Relaxed structures from a DFT study of Ba on Hf's site next to Ta on Hf's site in HfO2 (P21/c)

They can include metastable forms and reference structures, such as a clean host or a free molecule. Learned potentials proposed many of the starting structures, and made any amorphous part.

A periodic cell (BaHf46O96Ta, charge -1), relaxed in HSE06:
144
Lattice="-4.2489 10.3633 -5.2169 4.2489 10.3633 5.2169 11.0918 -5.1816 -5.2374" pbc="T T T"
Ba 7.851 5.235 -9.053
O 6.067 6.611 -7.808
O 6.45 3.663 -7.654
O 6.703 9.056 -7.744
O 8.479 0.897 -7.059
O 3.321 6.015 -7.019
O 8.47 11.239 -7.029
Hf 5.077 4.969 -6.753
O 8.679 6.014 -6.751
Hf 5.095 10.124 -6.771
Hf 7.262 2.342 -6.317
Hf 7.295 7.537 -6.306
Hf 2.208 7.554 -6.321
O 9.041 3.482 -6.058
O 9.028 8.631 -6.056
O 8.976 -1.659 -6.025
O 3.9 3.457 -6.015
O 3.923 8.621 -6.039
O -1.265 8.693 -5.963
O 10.731 -3.797 -5.533
O 10.853 1.296 -5.353
O 0.645 6.415 -5.35
O 5.731 1.25 -5.342
O 5.732 6.412 -5.288
O 10.896 6.4 -5.35
O 10.846 11.536 -5.347
O 0.61 11.611 -5.313
O 5.705 11.59 -5.343
O 6.23 3.919 -5.097
O 1.104 9.086 -5.102
O 6.232 9.081 -5.14
O 8.043 1.721 -4.421
O 2.924 6.926 -4.41
O 8.005 6.954 -4.367
O 2.912 12.089 -4.416
O 8.001 12.063 -4.439
Hf 9.803 -2.404 -4.153
Hf -0.418 7.901 -4.17
Hf 9.686 13.135 -4.168
Hf -0.444 13.207 -4.16
Hf 4.659 2.814 -4.136
Hf 9.756 2.795 -4.135
Hf 4.655 7.982 -4.141
Hf 9.749 7.988 -4.147
Hf 4.639 13.152 -4.149
Hf 6.882 0.202 -3.691
Hf 12 0.228 -3.718
Hf 1.785 5.385 -3.698
Hf 6.866 5.395 -3.698
Hf 11.979 5.419 -3.704
Hf 1.745 10.56 -3.663
Hf 6.853 10.556 -3.712
Hf 11.972 10.561 -3.726
Hf 6.866 15.76 -3.72
O 3.515 4.353 -3.452
O 8.598 -0.884 -3.424
O 8.589 4.324 -3.444
O 3.511 9.521 -3.441
O 8.589 9.493 -3.435
O 3.487 14.678 -3.435
O 8.567 14.691 -3.445
O -1.211 9.429 -3.195
O 10.389 6.514 -2.751
O 10.398 11.612 -2.761
O 5.306 1.329 -2.719
O 10.402 1.332 -2.745
O 0.219 6.532 -2.722
O 5.309 6.534 -2.712
O 0.177 11.69 -2.674
O 5.319 11.695 -2.741
O 5.297 16.886 -2.741
O 5.788 -1.336 -2.494
O 5.8 3.843 -2.508
O 10.873 3.842 -2.532
O 0.675 3.879 -2.51
O 5.802 9.027 -2.519
O 10.896 9.012 -2.517
O 0.693 14.22 -2.494
O 5.785 14.198 -2.513
O 0.919 9.093 -2.336
O 7.614 0.848 -1.81
O 2.48 0.859 -1.77
O 2.521 6.048 -1.807
O 7.595 6.025 -1.786
O 12.691 6.075 -1.848
O 7.613 11.223 -1.82
O 2.552 11.277 -1.819
O 2.524 16.41 -1.806
Hf 4.208 -0.213 -1.514
Hf -0.905 4.983 -1.516
Hf 4.262 4.988 -1.534
Hf 9.323 4.966 -1.539
Hf 9.332 10.144 -1.546
Hf 4.237 10.161 -1.542
Hf -0.904 15.319 -1.531
Hf 4.233 15.317 -1.546
Ta -0.867 10.115 -1.435
Hf 1.34 2.431 -1.1
Hf 6.437 2.364 -1.089
Hf 11.51 2.373 -1.114
Hf 1.38 7.556 -1.077
Hf 6.444 7.565 -1.089
Hf 11.554 7.573 -1.089
Hf 1.338 12.744 -1.092
Hf 6.452 12.74 -1.095
Hf 1.288 17.912 -1.113
O 3.13 3.471 -0.906
O 8.163 3.429 -0.841
O 13.094 3.539 -0.819
O 3.111 8.634 -0.798
O 8.166 8.629 -0.821
O 3.056 13.832 -0.812
O 9.983 6.44 -0.132
O 4.88 6.453 -0.1
O 4.889 11.627 -0.139
O 0.018 19.244 -0.137
O 10.426 3.924 0.098
O 0.223 3.989 0.088
O 5.4 3.952 0.093
O 0.19 9.136 0.111
O 5.396 9.125 0.087
O 10.458 9.114 0.107
O 0.248 14.243 0.118
O 5.369 14.285 0.105
O 2.05 2.078 0.781
O 7.183 6.916 0.805
O 12.29 6.914 0.795
O 2.064 6.959 0.829
O 2.08 12.09 0.8
O 7.192 12.092 0.81
O 2.038 17.308 0.812
Hf 3.817 8.004 1.079
Hf 8.901 7.991 1.079
Hf 3.796 13.175 1.076
Hf 6.017 5.402 1.526
Hf 6.008 10.585 1.514
O 2.69 4.438 1.756
O 2.598 9.501 1.787
O 7.734 9.493 1.819
O 2.621 14.687 1.801
O 4.458 11.703 2.431
O 4.454 6.534 2.502
O 4.94 9.045 2.655
Hf 3.316 10.152 3.658

A periodic cell (BaHf46O96Ta, charge -2, net moment 1 μB), relaxed in HSE06:
144
Lattice="-4.2489 10.3633 -5.2169 4.2489 10.3633 5.2169 11.0918 -5.1816 -5.2374" pbc="T T T"
Ba 7.839 5.218 -9.012
O 6.028 6.611 -7.817
O 6.705 9.051 -7.75
O 6.428 3.648 -7.648
O 8.466 0.857 -7.041
O 3.31 5.999 -7.017
O 8.475 11.251 -7.038
Hf 5.075 4.969 -6.751
Hf 5.103 10.117 -6.774
O 8.617 6.057 -6.74
Hf 7.29 2.35 -6.312
Hf 7.32 7.507 -6.31
Hf 2.207 7.553 -6.327
O 9.04 3.445 -6.084
O 3.931 8.606 -6.057
O 8.985 -1.685 -6.039
O 3.895 3.455 -6.014
O -1.232 8.667 -5.984
O 9.02 8.673 -6.029
O 10.738 -3.813 -5.525
O 10.852 1.277 -5.354
O 5.705 11.599 -5.352
O 5.733 1.249 -5.34
O 0.646 6.418 -5.346
O 5.726 6.409 -5.286
O 10.864 6.446 -5.313
O 10.859 11.544 -5.346
O 0.614 11.61 -5.323
O 6.223 3.918 -5.093
O 1.138 9.089 -5.147
O 6.219 9.098 -5.134
O 8.039 1.727 -4.408
O 2.924 6.926 -4.411
O 2.916 12.09 -4.418
O 7.999 12.061 -4.445
O 7.987 6.981 -4.333
Hf 9.802 -2.413 -4.153
Hf 9.757 2.807 -4.168
Hf 9.755 7.986 -4.15
Hf 4.638 13.149 -4.152
Hf 9.685 13.13 -4.17
Hf -0.442 13.207 -4.157
Hf 4.662 2.81 -4.139
Hf -0.377 7.935 -4.141
Hf 4.661 7.984 -4.148
Hf 6.884 0.199 -3.698
Hf 11.996 0.223 -3.718
Hf 1.784 5.383 -3.699
Hf 6.868 5.399 -3.704
Hf 11.968 5.414 -3.722
Hf 1.737 10.553 -3.669
Hf 6.855 10.551 -3.714
Hf 11.983 10.572 -3.727
Hf 6.863 15.755 -3.72
O 8.593 4.334 -3.453
O 3.517 4.351 -3.454
O 3.535 9.538 -3.461
O 8.603 -0.882 -3.436
O 8.589 9.505 -3.427
O 3.49 14.684 -3.438
O 8.561 14.686 -3.45
O -1.093 9.599 -3.337
O 10.403 1.333 -2.755
O 10.4 11.606 -2.769
O 5.309 1.326 -2.723
O 0.202 6.496 -2.723
O 5.307 6.532 -2.711
O 10.386 6.51 -2.736
O 0.224 11.746 -2.684
O 5.321 11.695 -2.744
O 5.291 16.883 -2.74
O 5.794 -1.342 -2.517
O 5.8 3.839 -2.507
O 10.872 3.843 -2.541
O 0.68 3.86 -2.514
O 0.974 8.975 -2.464
O 5.807 9.021 -2.514
O 10.901 9.006 -2.525
O 0.696 14.239 -2.487
O 5.783 14.194 -2.515
O 12.691 6.066 -1.854
O 2.484 0.848 -1.774
O 7.611 0.835 -1.808
O 2.516 6.038 -1.808
O 7.588 6.012 -1.776
O 2.542 11.247 -1.815
O 7.614 11.223 -1.814
O 2.516 16.395 -1.785
Hf 9.339 10.146 -1.553
Hf 4.217 -0.219 -1.52
Hf -0.901 4.969 -1.52
Hf 4.261 4.984 -1.536
Hf 9.323 4.964 -1.544
Ta -0.818 10.136 -1.495
Hf 4.232 10.151 -1.548
Hf -0.898 15.324 -1.525
Hf 4.232 15.316 -1.541
Hf 1.344 2.415 -1.094
Hf 6.44 2.357 -1.091
Hf 11.506 2.372 -1.125
Hf 1.363 7.547 -1.082
Hf 6.445 7.561 -1.089
Hf 11.553 7.564 -1.097
Hf 1.328 12.733 -1.087
Hf 6.451 12.736 -1.097
Hf 1.304 17.923 -1.102
O 3.129 3.468 -0.908
O 8.165 3.423 -0.847
O 13.094 3.536 -0.822
O 3.107 8.625 -0.806
O 8.169 8.624 -0.825
O 3.066 13.812 -0.824
O 4.881 6.447 -0.101
O 9.977 6.437 -0.13
O 4.891 11.62 -0.143
O 0.019 19.247 -0.137
O 5.402 3.95 0.095
O 10.426 3.924 0.093
O 0.228 3.976 0.085
O 0.224 9.125 0.104
O 5.393 9.118 0.087
O 10.464 9.111 0.096
O 0.263 14.256 0.117
O 5.369 14.284 0.103
O 2.061 2.054 0.775
O 2.073 6.942 0.825
O 7.178 6.921 0.815
O 12.281 6.912 0.794
O 2.091 12.076 0.795
O 7.187 12.093 0.812
O 2.035 17.363 0.86
Hf 3.811 8 1.077
Hf 8.904 7.989 1.072
Hf 3.799 13.166 1.071
Hf 6.013 5.4 1.532
Hf 6.009 10.579 1.512
O 2.686 4.426 1.764
O 2.6 9.498 1.783
O 7.741 9.498 1.807
O 2.628 14.687 1.785
O 4.458 11.694 2.43
O 4.46 6.543 2.504
O 4.947 9.045 2.658
Hf 3.315 10.148 3.656
